Simulation summary

Formula	System	Theory	Remark	Gibbs energy barrier at 25 °C (largest rise from the reactants or any minimum reached first) [kJ/mol]	Log10 of the Eyring rate per bond in s⁻¹ (25 °C, 1 mol/L of etchant)
Si-H bond oxidation by aqueous peracetic acid (Si cluster model Si(SiH3)(OH)2-H)	3 further explicit waters, etchant at 1 mol/L, multistep oxidation	ωB97M-V/C-PCM//B3LYP-D4	this method missed its lab check	108.8	-6.3